rev-vdW-DF2 run on CCHCC adsorbed on the Si-terminated HfSi(210) surface (b < c < a) finished: closest C(ads)–Si(surf) contact = 1.93 Å, closest C(ads)–Hf(surf) contact = 2.17 Å, longest intra-adsorbate C-C bond length = 1.47 Å, C-H bond length of the adsorbed species = 1.10 Å